Calculated properties

1. trigonal Ca2SeH2 (P-3m1): r2SCAN formation energy per atom -1.3 eV/atom